Calculated properties

| formula | system | theory | remark | result |
|---|---|---|---|---|
| the aqueous cleavage of the Si-O bond of SiF3-OSiH3 (a cluster model of SiO2) by H3PO4 | 1 further explicit water, etchant at 1 mol/L, associative path | ωB97M-V/C-PCM//B3LYP-D4 | this method missed its lab check; in ωB97M-V/SMD it lies below a neighboring minimum, so is no barrier from that side | G(TS1) − G(separated reactants) for Si–O formation at 25 °C 25.5 kJ mol⁻¹; G(TS3, H transfer) − G(isolated reactants) at 25 °C 33.1 kJ mol⁻¹ |
| aqueous cleavage of the Si-N bond of SiCl(OH)2-NHSiH3 (a cluster model of nitride with leftover Cl) by HF with H3PO4 | associative mechanism, 3 additional explicit waters, preformed etchant complex at 1 mol/L | ωB97M-V/SMD//B3LYP-D4 | this method missed its lab check; in ωB97M-V/SMD it lies below a neighboring minimum, so is no barrier from that side | G(TS1) − G(separated reactants) for Si–O bond formation with H transfer at 25 °C 39.9 kJ mol⁻¹; relative free energy of the second transition structure (H transfer) at 25 °C, with the sum of the isolated reactants set to zero 45.9 kJ mol⁻¹ |
| the aqueous oxidation of the Si-Si bond of SiH3-SiH3 (a cluster model of silicon) by H2O2 with HCl | 3 further explicit waters, etchant at 1 mol/L, its parts already together, multistep oxidation | r²SCAN-D4/SMD//B3LYP-D4 | this method missed its lab check; the vibrations don't confirm a saddle | G(TS1) − G(separated reactants) for Si–O formation at 25 °C 130.6 kJ mol⁻¹ |
| hydrolytic cleavage of Si(CH₃)(OH)₂-OH (model cluster for low-k SiOCH) at its Si–O bond with the aid of H₃PO₄ in aqueous medium | plus 3 explicit H2O, etchant conc. 1 M, proceeding associatively | r²SCAN-D4/SMD//B3LYP-D4 | this method missed its lab check; in ωB97M-V/SMD it lies below a neighboring minimum, so is no barrier from that side | relative Gibbs free energy of TS1 (Si-O bond forming and 2 H transfers, 25 °C, separated reactants set to zero) 65.8 kJ mol⁻¹ |
| Ge–Si oxidation by HO₂⁻(aq) in SiGe modeled as the GeH₂F-SiH₃ cluster | stepwise oxidation mechanism, 3 additional explicit waters, etchant concentration 1 mol/L | r²SCAN-D4/SMD//B3LYP-D4 | this method missed its lab check; no saddle was found, so a constrained structure stands in for it; in ωB97M-V/SMD it lies below a neighboring minimum, so is no barrier from that side | G(TS1) − G(separated reactants) for Ge–O formation at 25 °C 11.7 kJ mol⁻¹ |
| H₃PO₄-assisted aqueous hydrolysis of the B-N bond in the boron nitride cluster model B(NH₂)(OH)-NHB(NH₂)₂ | plus 3 explicit H2O, etchant conc. 1 M, proceeding associatively | PBE0-D3(BJ)/SMD//B3LYP-D4 | this method missed its lab check; no saddle was found, so a constrained structure stands in for it | G(TS1) − G(separated reactants) for B–O formation at 25 °C 27.1 kJ mol⁻¹ |
| H₂PO₄⁻-mediated Si–N bond breaking in the Si(NH₂)F₂-N(SiH₃)₂ cluster model of silicon nitride in water | plus 3 explicit H2O, etchant conc. 1 M, proceeding associatively | ωB97M-V/SMD//B3LYP-D4 | this method missed its lab check; no saddle was found, so a constrained structure stands in for it | G(TS1) − G(separated reactants) for Si–O formation at 25 °C 30.0 kJ mol⁻¹ |
| wet-etch step in which liquid water breaks the Si-C bond of Si(OH)₃-CH₂SiH₃ (cluster model for SiC or SiCO) | model with 6 extra explicit waters, reacting associatively in pure water | r²SCAN-D4/SMD//B3LYP-D4 | this method missed its lab check; in ωB97M-V/SMD it lies below a neighboring minimum, so is no barrier from that side | G(TS1) − G(separated reactants) for Si–O formation at 25 °C 61.2 kJ mol⁻¹ |
| Ge-O bond cleavage of Ge(OH)F₂-OSiH₃ (model of SiGe oxide) by H₂O₂ in water, O-O bond of the H₂O₂ preserved | plus 3 explicit H2O, etchant conc. 1 M, proceeding associatively | r²SCAN-D4/SMD//B3LYP-D4 | this method missed its lab check; no saddle was found, so a constrained structure stands in for it; in ωB97M-V/SMD it lies below a neighboring minimum, so is no barrier from that side | G(TS1) − G(separated reactants) for Ge–O formation at 25 °C 18.7 kJ mol⁻¹ |
| Si-Si bond-cleavage reaction of SiF₃-SiH₂PH₂ with HF₂⁻ in aqueous medium (P-doped Si cluster model) | plus 3 explicit H2O, etchant conc. 1 M, proceeding associatively | LC-ωPBE-D3(BJ)/SMD//B3LYP-D4 | this method missed its lab check; no saddle was found, so a constrained structure stands in for it | G(TS1) − G(separated reactants) for Si–F formation at 25 °C 31.5 kJ mol⁻¹ |
| aqueous cleavage of the Sn-O bond of Sn(OH)3-OZn(OH)(H2O)2 (a cluster model of an oxide of In, Ga, Zn or Sn, such as IGZO or ITO) by H2O2 (keeping its O-O bond) | 3 additional explicit water molecules, 1 M etchant, pathway in which the metal first binds the incoming group | PBE0-D3(BJ)/SMD//B3LYP-D4 | this method missed its lab check; includes the metal's uptake of water; the metal may hold too few waters; forms with a further bridge, which can be much lower, were left out | G(TS1) − G(separated reactants) for Sn–O formation at 25 °C -58.4 kJ mol⁻¹; Gibbs free energy of the first intermediate (bond intact, new non-water ligand on the metal) relative to the separated reactants at 25 °C -81.0 kJ mol⁻¹; free energy of the second transition state (2 hydrogen transfers) with respect to the isolated reactants at 25 °C -61.6 kJ mol⁻¹; G(INT2) − G(separated reactants) at 25 °C (bond intact, new non-aqua ligand on the metal) -91.5 kJ mol⁻¹ |
| Si-Si bond cleavage in SiH₂(SiH₃)-SiH₃ (a cluster model of silicon) by F⁻ in aqueous solution | no extra explicit H2O, [etchant] = 1 M, associative mechanism | LC-ωPBE-D3(BJ)/SMD//B3LYP-D4 | this method missed its lab check; no saddle was found, so a constrained structure stands in for it; with so few waters the separated reactants lie too high, so the etchant seems too reactive | G(TS1) − G(separated reactants) for Si–F formation at 25 °C 10.4 kJ mol⁻¹; G_rel of the second TS (Si–Si bond rupture, 25 °C, zero at the isolated reactants) 54.3 kJ mol⁻¹ |
| Ge-Si bond breaking by F⁻(aq) in SiGe modeled as a Ge(OH)₂F-SiH₃ cluster | plus 3 explicit H2O, etchant conc. 1 M, proceeding associatively | LC-ωPBE-D3(BJ)/SMD//B3LYP-D4 | this method missed its lab check | G(TS1) − G(separated reactants) for Ge–F formation at 25 °C 17.1 kJ mol⁻¹ |
| the aqueous cleavage of the Si-N bond of Si(NH2)F2-NH2 (a cluster model of silicon nitride) by HF with H3O⁺ | 3 further explicit waters, etchant at 1 mol/L, its parts already together, associative path | ωB97M-V/C-PCM//B3LYP-D4 | this method missed its lab check | G(TS1) − G(separated reactants) for Si–F bond formation with H transfer at 25 °C 8.9 kJ mol⁻¹ |
| SiF₂–NH linkage (Si–N) in the cyclic silicon nitride cluster SiF₂NH(SiH₂NH) cleaved by HF together with H₃O⁺ in aqueous solution | associative mechanism, 3 additional explicit waters, preformed etchant complex at 1 mol/L | LC-ωPBE-D3(BJ)/SMD//B3LYP-D4 | this method missed its lab check; in ωB97M-V/SMD it lies below a neighboring minimum, so is no barrier from that side | G(TS1) − G(separated reactants) for Si–F bond formation with H transfer at 25 °C 30.1 kJ mol⁻¹ |
| H₃PO₄-assisted aqueous reaction Si(OSiH₃)(NH₂)₂-NHSiH₃ + H2O (Si–N cleavage, Si oxynitride cluster model) | plus 3 explicit H2O, etchant conc. 1 M, proceeding associatively | ωB97M-V/SMD//B3LYP-D4 | this method missed its lab check; no saddle was found, so a constrained structure stands in for it | G(TS1) − G(separated reactants) for Si–O formation at 25 °C 12.6 kJ mol⁻¹ |
| Si–Si bond scission by NH₂O⁻ in water for the silicon model cluster SiHF₂–SiH₃ | plus 3 explicit H2O, etchant conc. 1 M, proceeding associatively | DLPNO-CCSD(T)/CBS//B3LYP-D4 plus ωB97M-V/SMD solvation | this method missed its lab check; no saddle was found, so a constrained structure stands in for it | G(TS1) − G(separated reactants) for Si–O formation at 25 °C 25.9 kJ mol⁻¹ |
| Si-C bond-breaking step in the aqueous etch of Si(OH)F₂-CH₃ (low-k organosilicate glass cluster model) by two HF | associative mechanism, 3 additional explicit waters, preformed etchant complex at 1 mol/L | PBE0-D3(BJ)/SMD//B3LYP-D4 | this method missed its lab check; a structure keeps a stray imaginary mode | Gibbs energy of the first transition state relative to the separated reactants (2 Si-F bonds form and 3 H transfers, 25 °C) 145.6 kJ/mol |
| aqueous Si(SiH₃)₃–Cl + H₃O⁺ acid hydrolysis reaction (Si–Cl cleavage, cluster model of Si following a halogen etch) | plus 4 explicit H2O, etchant conc. 1 M, proceeding associatively | r²SCAN-D4/SMD//B3LYP-D4 | this method missed its lab check; in ωB97M-V/SMD it lies below a neighboring minimum, so is no barrier from that side; probably too high, as the hydronium must stay beside the bond | G(TS1) − G(separated reactants) for Si–O formation at 25 °C 46.9 kJ mol⁻¹ |
| wet-etch cleavage of the Si-C bond of SiF₃-CF₃ by HF in water (cluster stand-in for an as-deposited or plasma-exposed low-k film) | plus 3 explicit H2O, etchant conc. 1 M, proceeding associatively | r²SCAN-D4/SMD//B3LYP-D4 | this method missed its lab check; no saddle was found, so a constrained structure stands in for it; in ωB97M-V/SMD it lies below a neighboring minimum, so is no barrier from that side | relative Gibbs free energy of TS1 (Si-F bond forming and 2 H transfers, 25 °C, separated reactants set to zero) 27.9 kJ mol⁻¹ |
| aqueous scission of the Ge-Ge bond in GeH-Ge by HF₂⁻ at the corner of a 10-atom germanium cage terminated with H, a cluster model of Ge (111) | 3 more waters included explicitly, 1 mol dm⁻³ etchant, proceeds directly with no adduct | ωB97M-V/C-PCM//B3LYP-D4 | this method missed its lab check; no saddle was found, so a constrained structure stands in for it | ΔG_TS1 relative to infinitely separated reactants (Ge-F made, Ge-Ge broken, 2 H transferred), 25 °C 151.0 kJ mol⁻¹ |
| Ge-Si bond breaking by HF₂⁻(aq) in SiGe modeled as a GeH₂F-SiH₃ cluster | plus 3 explicit H2O, etchant conc. 1 M, proceeding associatively | DLPNO-CCSD(T)/CBS//B3LYP-D4 plus ωB97M-V/SMD solvation | this method missed its lab check; no saddle was found, so a constrained structure stands in for it | G(TS1) − G(separated reactants) for Ge–F bond formation with H transfer at 25 °C 34.1 kJ mol⁻¹; G_rel(TS2) at 25 °C (Ge–Si bond rupture, isolated reactants = 0) 161.9 kJ mol⁻¹ |
| the aqueous cleavage of the Si-Br bond of Si(SiH3)3-Br (a cluster model of silicon after a halogen's etch) by HF2⁻ | 3 further explicit waters, etchant at 1 mol/L, associative path | PBE0-D3(BJ)/SMD//B3LYP-D4 | this method missed its lab check; no saddle was found, so a constrained structure stands in for it | G(TS1) − G(separated reactants) for Si–F formation at 25 °C 27.4 kJ mol⁻¹; G_rel(TS2) at 25 °C (Si–Br bond rupture, isolated reactants = 0) -11.1 kJ mol⁻¹ |
| H₃PO₄-assisted hydrolysis of the Si–N bond in the SiBN cluster model SiF₃-NHBH₂ in aqueous solution | plus 3 explicit H2O, etchant conc. 1 M, proceeding associatively | ωB97M-V/C-PCM//B3LYP-D4 | this method missed its lab check; no saddle was found, so a constrained structure stands in for it | G(TS1) − G(separated reactants) for Si–O formation at 25 °C 60.8 kJ mol⁻¹ |